Crystal & Case & Functional & Remark & Binding energy of occupied level 1 counted down from the HOMO, degenerate levels counted once [eV] & Binding energy of occupied level 2 counted down from the HOMO, degenerate levels counted once [eV] & Binding energy of occupied level 3 counted down from the HOMO, degenerate levels counted once [eV] & Binding energy of occupied level 4 counted down from the HOMO, degenerate levels counted once [eV] & Binding energy of occupied level 5 counted down from the HOMO, degenerate levels counted once [eV] & Binding energy of occupied level 6 counted down from the HOMO, degenerate levels counted once [eV] \\
\hline
gaseous LaCl3 & name: lanthanum trichloride & G0W0@ωB97X-D3(BJ)//ωB97X-D3(BJ) & not checked against measurements & 11.4 & 11.8 & 12.3 & 23.3 & 23.9 & 27.6 \\
gaseous Co(EtCp)F & name: (ethylcyclopentadienyl)fluorocobalt & G0W0@ωB97X-D3(BJ)//ωB97X-D3(BJ) & not checked against measurements & 8.5 & 8.7 & 9.2 & 9.3 & 9.6 & 10.4 \\